r²SCAN+rVV10 run on clean m-HfO2(001), surface O atom (bonded to 2 Hf, and to Mo of the adsorbate; 0.3 Å below the adsorbate-free surface's top heavy atom) beside intact adsorbed MoF6, coverage = 0.95/nm2 (remark: the surface is metastable, as it has a lower form; partly dissociated, with a bond stretched by over 18%; at best metastable, as a reacted form is lower; a bond of the surface opens) finished: smallest bond length d(O–Hf) = 2.29 Å, longest O–Hf bond = 2.39 Å, surface–adsorbate O–Mo bond length = 1.79 Å